Task: estimate the r2SCAN result for Cs<sub>2</sub>HgBr [#63].
Answer: lattice parameter along the a axis 5.216 Å, unit-cell parameter b 29.94 Å, c-axis length 5.238 Å, density 4.436 g/cm3, mean nearest-neighbor separation 3.474 Å and average distance from Hg to its 2 nearest neighbors 3.003 Å

Q: What does r2SCAN+D3(BJ)-ATM give for HgMg3Se3Te [P3m1] (-1.2% biaxial strain in the (11-20) plane)?
A: The strain energy per atom is 1.570 meV per atom and the mean in-plane stress σ<sub>∥</sub> (positive = tensile) is -0.729 GPa.

Q: What does HISS give for YNbN<sub>2</sub> [#194] (+1.5% equibiaxial strain in (0001))?
A: The mean atomic volume is 12.2 Å³ per atom.

Q: What does PBEsol give for Ba<sub>2</sub>AuO<sub>2</sub>Br [#166]?
A: The G<sub>H</sub> is 13.89 GPa, the E<sub>VRH</sub> is 37.82 GPa, the elastic stiffness c11 is 70.74 GPa, the elastic stiffness c12 is 40.88 GPa and the elastic stiffness c13 is 30.93 GPa.

Task: estimate the HSE06 result for K<sub>3</sub>Na<sub>6</sub>As<sub>2</sub>P [#71].
Answer: computed VBM–CBM gap 1.34 eV

Q: What does r2SCAN+D3(BJ)-ATM give for Au<sub>4</sub>H<sub>4</sub>SeS<sub>3</sub> [#8] (-1.6% equibiaxial strain in (100))?
A: The strain energy per atom is 0.494 meV per atom and the mean in-plane stress σ<sub>∥</sub> (positive = tensile) is -0.264 GPa.

Q: What does rVV10 give for SnGeSeTe [#11] (+2% uniaxial strain parallel to [010])?
A: The lowest Γ-point phonon frequency excluding acoustic modes (imaginary reported as negative) is 21.69 cm⁻¹.

Task: estimate the OFR2 result for Ba<sub>3</sub>OS<sub>2</sub> [#164].
Answer: mean atomic volume 27.6 Å³ per atom

Q: What does HISS give for ZrPd2In [Fm-3m]?
A: The near-Fermi-level density of states (DOS, window half-width ≈ 0.2 eV) is 0.499 states/eV per atom and the Fermi velocity averaged over the Fermi surface is 5.315 10⁵ m/s.

Q: What does HISS give for TiNbSn<sub>2</sub>As<sub>2</sub> [#99]?
A: The computed VBM–CBM gap is 0.00 eV.

Q: What does r2SCAN+rVV10 give for CrIrTe [#63] (applied [010]–[001] shear of +2.4%)?
A: The near-Fermi-level density of states (DOS, window half-width ≈ 0.2 eV) is 0.357 states/eV per atom.

Q: What does r2SCAN give for sodium triniobate [#15]?
A: The average high-frequency dielectric constant is 4.978 and the n<sub>∞</sub> (orientational average) is 2.231.

Task: estimate the HSE06 result for AgLiTe [#62].
Answer: computed E<sub>g</sub> (direct) 1.593 eV

Task: estimate the PBEsol result for Ag<sub>2</sub>PbZrS<sub>2</sub>Se<sub>2</sub> [#5] (remark: doubtful: the gap is so narrow that the bands may be crossed or inverted).
Answer: computed VBM–CBM gap 0.05 eV

Q: What does LDA give for LiAgTa2S6 [R3]?
A: The mean atomic volume is 18.4 Å³ per atom.

Task: estimate the r2SCAN result for IrPt<sub>4</sub>Al<sub>5</sub> [#83].
Answer: lattice parameter along the a axis 7.029 Å, c-axis length 2.882 Å, density 12.91 g/cm3 and mean nearest-neighbor separation 2.624 Å